Simulation summary

DFT (PBEsol) gives Sc2IrSn (No. 123) a stiffness matrix element C33 of 133.1 GPa, a stiffness matrix element C44 of 37.77 GPa, a polarization-averaged intraband plasma energy of 3.903 eV, an intraband plasma frequency ω_p (E ∥ ab) of 3.521 eV, a c-axis Drude plasma frequency of 4.572 eV and a directionally averaged resistivity–mean free path product of 16.05 10⁻¹⁶ Ω m².
DFT (PBEsol) gives RhAgCu4 (P4/mmm) a stiffness matrix element C33 of 175.9 GPa, a stiffness matrix element C44 of 99.46 GPa, a polarization-averaged intraband plasma energy of 5.522 eV, an intraband plasma frequency ω_p (E ∥ ab) of 5.976 eV, a c-axis Drude plasma frequency of 4.479 eV and a directionally averaged resistivity–mean free path product of 8.746 10⁻¹⁶ Ω m².
HSE06 hybrid DFT predicts that LiBa4AgC2O10 (I-42m) has a stiffness matrix element C33 of 104.2 GPa, a stiffness matrix element C44 of 18.35 GPa, a ν_H of 0.314, a longitudinal acoustic velocity (polycrystalline average) of 4.486 km/s, a polycrystalline shear wave velocity of 2.334 km/s and an elastic-constant Debye temperature T_D of 318.5 K.
optPBE-vdW gives Ti3Cu2 (I4/mmm) a stiffness matrix element C33 of 154.6 GPa, a stiffness matrix element C44 of 79.83 GPa, a ν_H of 0.314, a longitudinal acoustic velocity (polycrystalline average) of 5.645 km/s, a polycrystalline shear wave velocity of 2.938 km/s and an elastic-constant Debye temperature T_D of 396.2 K. As measured, Cu0.4Ti0.6 (alloy, amorphous) has a Debye temperature of 306 K (calorimetric, melt-spun ribbon, from low-temperature T^3 term, pulse calorimetry).
DFT (PBEsol) predicts that CsMgZnBO3Br2 (No. 146) has a stiffness matrix element C33 of 33.42 GPa, a stiffness matrix element C44 of 5.90 GPa, a ν_H of 0.342, a longitudinal acoustic velocity (polycrystalline average) of 3.902 km/s, a polycrystalline shear wave velocity of 1.911 km/s and an elastic-constant Debye temperature T_D of 219.1 K.
DFT (PBEsol) gives Sr2CdSe2F2 (No. 115) a stiffness matrix element C33 of 75.69 GPa, a stiffness matrix element C44 of 31.41 GPa, a ν_H of 0.281, a longitudinal acoustic velocity (polycrystalline average) of 4.168 km/s, a polycrystalline shear wave velocity of 2.299 km/s and an elastic-constant Debye temperature T_D of 273.6 K.
r2SCAN meta-GGA gives InAl5As6 (No. 146) a stiffness matrix element C33 of 153.8 GPa, a stiffness matrix element C44 of 33.52 GPa, a ν_H of 0.263, an empirical-model Hv of 6.186 GPa, a longitudinal acoustic velocity (polycrystalline average) of 5.588 km/s and a polycrystalline shear wave velocity of 3.167 km/s.
DFT (PBEsol) predicts that Ta3C2S (No. 194) has a stiffness matrix element C33 of 404.7 GPa, a stiffness matrix element C44 of 205.8 GPa, a ν_H of 0.258, a longitudinal acoustic velocity (polycrystalline average) of 6.014 km/s, a polycrystalline shear wave velocity of 3.435 km/s and an elastic-constant Debye temperature T_D of 492.4 K.